Calculated properties

When gaseous Ge(SiH3)4⁻ (doublet, anion of: tetrakis(silyl)germane) is calculated with ωB97X-D3(BJ), the minimum Ge–Si distance between central atom and ligand is 2.370 angstrom, the largest Ge–Si separation between centre and ligand is 2.515 angstrom, the Si-Ge-Si bond angle (min.) is 95 degrees and the maximum bond angle θ(Si-Ge-Si) is 158 degrees.